First-principles data

A surface Y atom (bonded to 5 O, and to O of the adsorbate; 1.0 Å below the adsorbate-free surface's top heavy atom; one of 3 alike) beside reacted HCOOH (split into CHO2 (on Y) and H (on O)) on uncovered (111) face of Y₂O₃ in its bixbyite form (surface coverage 0.52 nm⁻²) was studied in HSE06 ΔSCF on r²SCAN+rVV10 geometries (remark: its lab check passed, but had no case like this; its calibration, in a metal, may not carry over; other products may be lower; less sure for a transition metal in a compound), where its Y 3d5/2 binding energy (referenced to the vacuum level of the adsorbate-free surface, calibrated to one measured line) equals 161.19 eV.